Computed values

Cd2As3I in C2/c, #15
functional: PBE
direction-averaged hole mass m_h (harmonic mean): 0.506 m_e

Ga2InP3 in P3m1, #156, +1.5% biaxial strain in the (0001) plane, other dimensions held
functional: PBEsol
direction-averaged hole mass m_h (harmonic mean): 0.172 m_e
strain energy per atom: 5.244 meV per atom
avg. in-plane stress (+ = tension): 2.609 GPa

TaLi7As4 in C2/c, #15
functional: LDA
direction-averaged hole mass m_h (harmonic mean): 0.958 m_e

PbCaC2O6 in R-3, #148
functional: LDA+U
remark: doubtful
direction-averaged hole mass m_h (harmonic mean): 2.761 m_e

Zn2CdTe3 in C222_1, #20, +1.5% biaxial strain in the (100) plane
functional: r2SCAN
direction-averaged hole mass m_h (harmonic mean): 0.235 m_e
strain energy per atom: 2.186 meV per atom
avg. in-plane stress (+ = tension): 0.797 GPa

MgZrO3 in Cm, -2.4% biaxial strain in the (001) plane
functional: GLLB-SC
direction-averaged hole mass m_h (harmonic mean): 1.593 m_e

Hf3SnO8 in Immm, #71
functional: LAK
direction-averaged hole mass m_h (harmonic mean): 1.832 m_e

In2GaAlO6 in R3
functional: PBEsol
direction-averaged hole mass m_h (harmonic mean): 1.692 m_e